{"formula": "(2×2) phase of fcc-site O on Ir(111) at 1/4 ML coverage", "case": "surface Ir atom (bonded to 9 Ir, and to I of the adsorbate; 1.2 Å below the adsorbate-free surface's top heavy atom; one of 4 alike) beside reacted HfI4 (split into HfI3 (on Ir and O) and I (on Ir)), 0.98 nm⁻² coverage", "xc": "r2SCAN+rVV10", "remark": "other products may be lower", "shortest Ir–Ir bond length [Å]": 2.68, "max. Ir-Ir bond distance [Å]": 2.75, "substrate–adsorbate bond distance d(Ir–I) [Å]": 2.67}